Simulation summary

With WC, we obtain for NiB2O4 [C2/c] (spins parallel) a maximum local spin moment of 1.581 μB.
Calculations on RhSeBr [P3m1, no. 156] with rev-vdW-DF2 yield a ΔE$_f$ of -0.55 eV/atom.
Calculations on Ti$_6$In$_2$N [P-3m1, no. 164] with PBEsol yield a cell volume per atom of 15.8 A^3/atom.
With PBEsol, we obtain for SnSc$_2$Se$_2$Te$_2$ [C2, no. 5] (ordered, space group C2) a ΔE$_f$ of -1.01 eV/atom.
Calculations on BaCoC$_2$O$_6$ [R-3m, no. 166] (AFM, alternating (0001) planes) with PBEsol (remark: doubtful: the cells may be in different spin or electronic states, so their differences needn't come from the stated change) yield a computed energy band gap of 0.00 eV.
Calculations on Sc2MnTeO8 [Cmmm] (spins alternating (010) planes) with TPSSh yield a computed energy band gap of 1.90 eV.
Calculations on Ba$_4$In [I4/m, no. 87] with PBEsol yield an elastic constant C$_{33}$ of 28.36 GPa, an elastic constant C$_{44}$ of 12.08 GPa, a Poisson's ratio (Voigt–Reuss–Hill average) of 0.226, a polycrystalline P-wave velocity of 2.245 km/s, a shear sound speed (polycrystalline) of 1.335 km/s and a Debye temperature from elastic constants of 120.1 K.
With rVV10, we obtain for C$_8$H$_4$N$_2$Se$_2$ [P2$_1$/c, no. 14] (remark: without LO-TO splitting) a highest phonon wavenumber at q = 0 (without LO–TO splitting) of 3126 cm-1.
Calculations on Ni$_2$AuCu$_6$Sn$_3$ [Imm2, no. 44] (under 20 GPa) with WC yield a density of states within about 0.4 eV of the Fermi energy of 0.369 states/eV per atom.
Calculations on LaHgSbS [R-3m] with r2SCAN yield a cell volume per atom of 29.2 A^3/atom.
With vdW-DF-cx, we obtain for SrWAs$_3$ [C2/m, no. 12] (remark: doubtful: it includes the strain energy of another functional's geometry) a ΔE$_f$ of -0.14 eV/atom.
With HSE06, we obtain for Nb3WSi2C6 [P3m1] (+3% shear strain between [11-20] and [0001]) (remark: doubtful: the average over energy may be far from the value at the Fermi level itself, and can even change the other way) a density of states within about 0.4 eV of the Fermi energy of 0.303 states/eV per atom.
Calculations on Sr$_2$MnTaO$_6$ [Fm-3m, no. 225] with r2SCAN yield a cell volume per atom of 12.5 A^3/atom.
Calculations on C$_4$H$_{12}$Br$_4$FeP [F-43m, no. 216] (under biaxial strain of -1% in the (001) plane) with SevenNet-l3i5+D3(BJ) (machine-learned potential) (remark: without LO-TO splitting) yield a highest phonon wavenumber at q = 0 (without LO–TO splitting) of 3046 cm-1.
Calculations on Pt$_5$AgSe [P4/mmm, no. 123] with HSE06 yield a cell volume per atom of 16.3 A^3/atom.
With HSE06+D3, we obtain for AlI$_2$Br [C2/m, no. 12] a computed E$_g$^dir of 4.458 eV.
Calculations on RuNi$_5$Si$_6$ [Pmm2, no. 25] with PBEsol yield a lowest optical-branch frequency at the BZ center (negative for an imaginary mode) of 85.67 cm-1.
With TM, we obtain for RuO$_4$ [C2/c, no. 15] (under biaxial strain of -1% in the (001) plane) a computed energy band gap of 2.74 eV.
Calculations on SnGeS$_2$Se$_2$ [Cm, no. 8] with AK13 (remark: doubtful) yield an average electron effective mass of 0.58 m_e.
With HSE06, we obtain for BaBiSe2F [P4/nmm] (+1.5% uniaxial strain along [110]) an average electron effective mass of 0.16 m_e.
Calculations on Nb$_{10}$Sn$_7$ [P-31m, no. 162] with r2SCAN yield a density of states within about 0.4 eV of the Fermi energy of 0.605 states/eV per atom, an isotropic shear modulus μ (Hill approximation) of 56.18 GPa, a Hill-averaged Young's modulus of 150.3 GPa, an elastic constant C$_{11}$ of 248.6 GPa, an elastic constant C$_{12}$ of 106.9 GPa and an elastic constant C$_{13}$ of 113.7 GPa.
With HSE06+D3(BJ), we obtain for C$_{10}$H$_2$F$_4$O$_2$S [P-1, no. 2] (under 2 GPa) (remark: without LO-TO splitting) a highest phonon wavenumber at q = 0 (without LO–TO splitting) of 3325 cm-1.
Calculations on ordered Zr$_{0.5}$Ti$_{2.5}$S$_4$ [Cmmm, no. 65] ([001] axis strained by +3%, remaining dimensions unchanged) with optB88-vdW yield a computed energy band gap of 0.00 eV.
Calculations on MnZn$_2$InN [P4/mmm, no. 123] (with the lattice vectors of MnCo$_2$InN) with PBEsol (remark: doubtful) yield a spin polarization near E$_F$ of -28.33 % and a maximum local spin moment of 1.873 μB.